SnBiSbSe4 (R3m, no. 160) / HSE06 / calculated minimum direct energy gap: 0.448 eV
antifluorite lithium sulphide, biaxial ε∥ = +1%, (001) plane / GGA-PBEsol / lowest zone-centre optic mode frequency (negative when imaginary): 324.8 1/cm / ε∞ (isotropic average): 3.953 / n∞ (orientational average): 1.988 / extraordinary minus ordinary refractive index: -0.003